Computed values

compound, space group, system, method, result
AlNiP, P4/nmm, -, DFT (r2SCAN), "density of electronic states g(E) within roughly 0.2 eV on either side of the Fermi level 0.103 states/eV per atom; Drude plasma energy ħω_p averaged over directions 1.778 eV; unscreened plasma energy in the basal plane 1.795 eV; unscreened plasma frequency along c 1.743 eV; bulk resistivity × MFP, directional mean 71.69 10⁻¹⁶ Ω m²; bulk resistivity × MFP, basal plane 74.40 10⁻¹⁶ Ω m²"
Si4GeSn3, Cm, -3% uniaxial strain along [100], PBEsol+SOC, density of electronic states g(E) within roughly 0.2 eV on either side of the Fermi level 0.052 states/eV per atom
LuInOS, #67, -, r2SCAN+D3(BJ), density of electronic states g(E) within roughly 0.2 eV on either side of the Fermi level 0.234 states/eV per atom
MgRuGa, #63, -, DFT (PBEsol), "density of electronic states g(E) within roughly 0.2 eV on either side of the Fermi level 0.459 states/eV per atom; isotropic shear modulus μ (Hill approximation) 55.91 GPa; Hill-averaged Young's modulus 135.2 GPa; Drude plasma energy ħω_p averaged over directions 3.747 eV; bulk resistivity × MFP, directional mean 16.42 10⁻¹⁶ Ω m²; polycrystalline Poisson's ratio ν (Hill average) 0.209"